First-principles data

gaseous AlF(NH2)2, name: diamidofluoroaluminium; B2GP-PLYP-D3(BJ)//ωB97X-D3(BJ) (remark: not checked against measurements); IE_ad: 9.51 eV
amorphous InGaZnO4 of low density (4.75 g/cm³), Zn atom (bonded to 4 O; 3.42 Å from the defect) at an O vacancy (charge 0; the missing O was bonded to 3 In and 1 Ga; nearest metals In at 1.6 Å, In at 2.2 Å, In at 2.5 Å, Ga at 2.6 Å and Zn at 3.4 Å); DFT-r2SCAN (remark: not checked against measurements; a learned potential made the glass; with the core hole its sign may differ); Zn 1s binding energy shift in the initial-state approximation, relative to the Zn mean in the pristine film: -0.28 eV; ΔE$_B$(Zn 1s, initial state) with respect to the same site in the defect-free cell: -0.08 eV
polar o-Hf$_{0.5}$Zr$_{0.5}$O$_2$ with 3.12% of the cations replaced by Ca and 1.56% of the O sites left vacant as compensation, (001) epitaxial film, +1% biaxial strain, alloy modeled by one Zr$_{16}$Hf$_{15}$CaO$_{63}$ SQS; r2SCAN+rVV10; effective coordination of Ca atoms: 6.0; average first-shell bond length of Ca: 2.309 Å; effective coordination of Hf atoms: 6.6; average first-shell bond length of Hf: 2.135 Å; effective coordination of Zr atoms: 6.6; average first-shell bond length of Zr: 2.150 Å
α-cristobalite SiO$_2$(101) slab bearing 4.9 single silanols (≡Si-OH) per square nanometer of surface, band of the Si-O stretch of OH bonded to Si (mixed with the bend of OH bonded to Si; motion of the slab's own bonds; 3 modes per cell) at the reacting site before the step O-H* + MoOCl4 → O-MoOCl3* + HCl, cell area 1.6 nm²; r2SCAN+rVV10; d$_{avg}$ of the bonds involved in the stretching mode: 1.630 Å; Cartesian harmonic force constant k coupling the two atoms along their bond: 26.2 eV/Å²; contribution of the assigned motion to the band: 50 %
Ru(0001) (clean surface), WF6 adsorbed, 1.01 nm² supercell; transition-state theory on r2SCAN+rVV10; activation energy of non-dissociative desorption at 250 °C (Arrhenius): 1.20 eV; base-10 logarithm of the Arrhenius A factor for non-dissociative desorption in s⁻¹ at 250 °C: 17.0; base-10 logarithm of the rate constant for desorption of the intact molecule in s⁻¹ at 150 °C: 2.6; base-10 logarithm of the rate constant for desorption of the intact molecule in s⁻¹ at 250 °C: 5.4; base-10 logarithm of the rate constant for desorption of the intact molecule in s⁻¹ at 350 °C: 7.2; base-10 logarithm of the rate constant for desorption of the intact molecule in s⁻¹ at 450 °C: 8.5
interstitial H in amorphous In-Ga-Zn oxide (In:Ga:Zn = 1:1:2); DD-PBE0 (remark: a learned potential made the glass; leaves out levels buried in the valence band); site-to-site spread (SD) of the occupied H Kohn-Sham eigenvalue, charge state -1: 0.23 eV
monoclinic hafnium oxide (P2$_1$/c, monoclinic), P atom occupying a Hf lattice site (PHf), lowest-energy configuration for each charge state; DFT-r2SCAN (remark: not checked against measurements); lowest principal value of the elastic dipole tensor for q = +1, E$_F$ = E$_{VBM}$ (positive = expansive): -12.6 eV; second-largest principal value of the elastic dipole tensor P$_{ij}$ at q = +1 with the Fermi level at the valence band edge (positive sign for expansion): 6.9 eV; P$_1$ in the +1 charge state for E$_F$ = E$_v$ (elastic dipole principal values ordered P$_1$ ≥ P$_2$ ≥ P$_3$, positive for dilatation of the crystal): 12.9 eV
SiGe (space group F-43m) doped with 7.3×10²⁰ cm⁻³ Sb occupying 3.12% of the Si sublattice, atomically ordered alloy, neutral dopants on a regular lattice, r2SCAN cell of the dopant-free crystal, SOC off; TASK on r2SCAN geometries (remark: the same calculation in HSE06 missed its lab check); Drude effective mass of the dopant-free host with as many conduction electrons, modelled with rigid bands: 0.353 m₀; unscreened Drude plasma frequency of the pure host with equivalent rigid-band electron doping: 1.69 eV
Au single atom + V_Te(top) + V_Te(bottom), same column, in free-standing 1H-MoTe$_2$ monolayer; rev-vdW-DF2 on r2SCAN+rVV10 geometries (remark: not checked against measurements; leaving the opening costs more); penetration barrier through the sheet from the landing site: 0.76 eV; E$_b$ for penetration through the sheet, from the most stable site: 0.72 eV
gas-phase dissociation Mo(tBu)F5⁺ (in loosely held pieces) → Mo(tBu)F4⁺ (as loosely held pieces) + F; ωB97M-V//ωB97X-D3(BJ) (remark: not checked against measurements); energy of dissociation at 0 K: 3.96 eV
ruthenium aluminide (Pm$\bar{3}$m, cubic), interstitial H (H$_\text{i}$) diffusion, tunneling neglected; r2SCAN+rVV10 + harmonic transition-state theory on rescaled r2SCAN geometries and vibrations (remark: not checked against measurements); log₁₀[D(100 °C)/(m² s⁻¹)]: -8.7; log₁₀[D(400 °C)/(m² s⁻¹)]: -7.8; log₁₀[D(800 °C)/(m² s⁻¹)]: -7.3; activation energy for diffusion from the Arrhenius slope at 400 °C: 0.15 eV; log10 of the diffusion pre-exponential factor D$_0$ (m²/s) at 400 °C: -6.6
PF$_3$ adsorbed on the Si-terminated (112) surface of tetragonal MoSi$_2$; r2SCAN+rVV10//rev-vdW-DF2 (remark: the same calculation in rev-vdW-DF2 missed its lab check); E$_{ads}$ (negative if bound): -0.60 eV; formation energy relative to HF(g), PH$_3$(g) and H$_2$(g): -2.00 eV
Rh(111): cyclo[CH$_2$CHCHCHCH$_2$CHCHCH]* → cyclo[CCHCH$_2$CHCHCHCH$_2$CH]* + H*; rev-vdW-DF2 (remark: this method missed its lab check); activation energy from the adsorbed reactant: 0.55 eV
bare Ge(100) p(2×2) surface with tilted dimers, surface Ge atom (bonded to 4 Ge, and to Hf of the adsorbate; 1.7 Å below the adsorbate-free surface's top heavy atom) beside the adsorbed product of the step Hf(NMe2)4 → Hf(NMe2)3* + NMe2*, θ = 0.78 nm⁻²; r2SCAN on r2SCAN+rVV10 geometries (remark: the product may have lower forms); atoms-in-molecules (AIM) charge on Ge in the ground state: -0.22 e; Bader atomic charge q(Ge) in the core-hole final state, hole charge counted: -0.53 e
F-adsorbed Mo(110) (θ = 7.2 F/nm², initially adsorbate-free surface), reaction HF(g) → F(surface) + 1/2 H2(g), 0.84 nm² surface cell; RPBE//r2SCAN+rVV10 (remark: r2SCAN+rVV10 missed its lab check); avg. reaction energy, zero to current coverage: -1.00 eV
clean MgO(100), O atom (bonded to C, and to Mg of the surface; accepting an H bond from O) of intact adsorbed acetylacetone (enol), θ = 0.71 nm⁻²; r2SCAN ΔSCF on r2SCAN+rVV10 geometries (remark: at best metastable, as a reacted form is lower; less sure, as electrons probably drifted into a level that the hole pulls down); O 1s XPS peak position on a binding-energy scale zeroed at the adsorbate-free surface's vacuum level and calibrated with one measured line: 537.07 eV; O 1s BE shift from the substrate signal: 3.20 eV; O 1s core-level shift from the substrate line (final-state part only): 0.19 eV